DFT results

We ran hybrid DFT (HSE06) on Zn2Ta2NF11 (C2) and found that its theoretical band gap is 5.10 eV. We ran r2SCAN+rVV10 on Sb2S3 (R-3m) and found that its theoretical band gap is 0.54 eV. Experimentally, Sb2S3 (orthorhombic) has a band gap of 1.7 eV (0 K, approximate).